Q: What does HSE06 give for ScZr4 (C2/m)?
A: The mean density of states in a window of roughly ±0.4 eV centred on E_F is 1.151 states/eV per atom.

Task: estimate the r²SCAN+D3(BJ)+SOC result for a neutral Pd antisite on the Y site (Pd_Y) in YPdGa2 (Cmcm) (32-atom cell).
Answer: mean density of states in a window of roughly ±0.4 eV centred on E_F 0.414 states/eV per atom

Q: What does PBEsol give for Y2ZnAuAl4 (Pm)?
A: The mean density of states in a window of roughly ±0.4 eV centred on E_F is 0.440 states/eV per atom.

Task: estimate the HSE06 result for neutral interstitial O (O_i) in TiMo6Al (C2/m) (24-atom cell).
Answer: mean density of states in a window of roughly ±0.4 eV centred on E_F 0.496 states/eV per atom